DFT results

Formula	Space group	Functional	G_VRH [GPa]	Young's modulus E in the Hill approximation [GPa]	C11 [GPa]	C12 [GPa]	C13 [GPa]	C33 [GPa]
Hg4STe3	P3m1, No. 156	PET-OMat-S (machine-learned potential)	13.13	35.07	53.38	29.71	22.69	62.85